Computed values

tetragonal NbVCo2 (P4/mmm, no. 123), (110) slab, 7.8 Å film by DFT-PBEsol → average nearest-neighbour interatomic distance 2.389 Å, film thickness (nucleus to nucleus) 6.141 Å, shortest nearest-neighbor distance 2.227 Å
cubic NaRa2O6At (Fm-3m, no. 225), neutral Cu(i), 30-atom cell, from the pure elements by DFT-r2SCAN → ΔEf 2.82 eV
rhombohedral Ba2Pd6SiAs (R-3m, no. 166) by DFT-PBEsol → bulk modulus B0 100 GPa
tetragonal Sc4CS3 (I4/mmm, no. 139), (100) slab, 10.1 Å film by DFT-PBEsol → WF 3.03 eV
triclinic SbTeSe (P-1, no. 2) by DFT-PBEsol (remark: doubtful: the k-mesh, or the interpolation on it, may be too coarse) → a 4.103 Å, unit-cell parameter b 6.774 Å, unit-cell edge length c 7.186 Å, crystallographic density Dx 6.321 g/cm³
tetragonal CaAl2Te4 (P4/nbm, no. 125), (100) slab, 4.0 Å film by DFT-HSE06 → theoretical direct band gap 2.973 eV
monoclinic ZrTaIr2Si2 (P21/m, no. 11), Nb(Ta), 1 in 4 by DFT-r2SCAN → density of electronic states g(E) within roughly 0.4 eV on either side of the Fermi level 0.449 states/eV per atom
orthorhombic FeCo5Ni12 (Cmmm, no. 65), (100) slab, 10.4 Å film by HSE12 (remark: doubtful: the cells may be in different spin or electronic states, so their differences needn't come from the stated change) → magnetic moment 1.35 μB/atom
Sc5GeS5 (C2/m) by DFT-PBEsol → speed of sound (shear waves, polycrystal) 3.980 km/s, Debye temperature ΘD from the average sound velocity 490.8 K
Sr2TcO4, (001) slab, about 13 Å thick by DFT-r2SCAN → density of electronic states g(E) within roughly 0.2 eV on either side of the Fermi level 0.319 states/eV per atom
orthorhombic Sr4Fe4O11 (Cmmm, no. 65), Cl(O) (site 2 of 3), 1 in 22 by DFT-r2SCAN (remark: not the ground state) → density of electronic states g(E) within roughly 0.4 eV on either side of the Fermi level 0.218 states/eV per atom, spin polarization near the Fermi level -57.47 %, total spin magnetic moment of the cell 35.18 Bohr magnetons, maximum local spin moment 3.825 Bohr magnetons
scandium orthoaluminate perovskite (Pnma, no. 62), Li(Sc), 1 in 8 by WC (remark: doubtful: the moment doesn't fit the electron count, so bands are partly filled on this k-mesh) → total spin magnetic moment of the cell 1.63 Bohr magnetons, maximum local spin moment 0.369 Bohr magnetons
A15 Mo3Al by DFT-PBEsol → density of electronic states g(E) within roughly 0.4 eV on either side of the Fermi level 0.442 states/eV per atom
MgLaPd2Ge2 (P-3m1), (10-10) surface, 3.7 Å film by v2-sregTM → WF 4.15 eV
orthorhombic Ta2Cu (Fmmm, no. 69) by DFT-r2SCAN → density of electronic states g(E) within roughly 0.4 eV on either side of the Fermi level 0.721 states/eV per atom
tetragonal Ba2Au4GaGe3 (P-4m2, no. 115) by HSE12s → density of electronic states g(E) within roughly 0.4 eV on either side of the Fermi level 0.406 states/eV per atom
La4AsTe3 (R-3m) by PET-MAD-S 1.6 (machine-learned potential) → bulk modulus B0 58 GPa
orthorhombic MgInBr3 (Pnma, no. 62), (010) slab, 5.9 Å film by DFT-r2SCAN → VBM depth below vacuum 6.49 eV
MnFe2Ni3 (P4/mmm), Au substituting for Ni (site 4 of 4), 16.7% Au by DFT-PBEsol → density of electronic states g(E) within roughly 0.4 eV on either side of the Fermi level 0.892 states/eV per atom, spin polarization near the Fermi level -37.24 %, total spin magnetic moment of the cell 20.86 Bohr magnetons, maximum local spin moment 3.240 Bohr magnetons
HfZr3N4 (C2/m) by SevenNet-0 (machine-learned potential) → bulk modulus B0 265 GPa
ε-elemental iron, Ti(Fe), 1 in 36 by DFT-PBEsol (remark: doubtful) → a 2.439 Å, unit-cell edge length c 3.875 Å, mean dopant-site bond length (CN = 12) 2.470 Å, per-atom volume change ΔV/V0 1.750 %
monoclinic Mo4Se5Te3 (Cm, no. 8), S(Se) (site 1 of 5), 20% S by r2SCAN+D3(BJ) → a 27.41 Å, unit-cell parameter b 3.369 Å, unit-cell edge length c 5.827 Å, mean dopant-site bond length (CN = 3) 2.425 Å, per-atom volume change ΔV/V0 -1.578 %
rhombohedral Ca3TaO6 (R-3, no. 148), neutral V(O) (site 1 of 2), 40-atom cell by HSEsol → density of electronic states g(E) within roughly 0.4 eV on either side of the Fermi level 0.558 states/eV per atom
tetragonal TaNbW6 (P4/mmm, no. 123) by BLYP → density of electronic states g(E) within roughly 0.4 eV on either side of the Fermi level 0.428 states/eV per atom
cubic InGa3Sb4 (Pm-3m, no. 221) by DFT-r2SCAN → V/N 24.9 Å^3/atom
Y2PtIn, (110) slab, about 10 Å thick (on the ordered crystal's own axes), with Ga for the outermost In by DFT-PBEsol → average nearest-neighbour interatomic distance 2.902 Å, thickness between the outermost atoms 7.473 Å, shortest interatomic distance between a substituted site and the remainder of the film 3.084 Å
rhombohedral hafnium indium carbide (R3m, no. 160), Ti(Hf) (site 1 of 2), 1 in 14 by DFT-r2SCAN → density of electronic states g(E) within roughly 0.4 eV on either side of the Fermi level 0.279 states/eV per atom
trigonal RhCo (P-3m1, no. 164), (10-10) slab, 6.8 Å film by SOGGA → density of electronic states g(E) within roughly 0.2 eV on either side of the Fermi level 1.508 states/eV per atom, spin polarization near the Fermi level -27.30 %, maximum local spin moment 1.834 Bohr magnetons
monoclinic indium orthoniobate (P2/c, no. 13), P(O) (next to 1 Nb), 1 in 16 by DFT-r2SCAN → total spin magnetic moment of the cell 1 Bohr magnetons, maximum local spin moment 0.476 Bohr magnetons
tetragonal Tl2ZnF4 (I4/mmm, no. 139), (001) slab, 13.8 Å film by DFT-r2SCAN → CBM depth below vacuum 2.01 eV
trigonal Ba3MgTaNbO9 (P3m1, no. 156), neutral V(Ba) (site 2 of 3), 30-atom cell by DFT-PBEsol → theoretical largest spacing between adjacent energy levels near the Fermi level 2.961 eV, theoretical energy gap between occupied and unoccupied states 0.000 eV
tetragonal Rh3Si (I4/mcm, no. 140), (101) slab, 10.8 Å film by MS1 → theoretical Eg 0.00 eV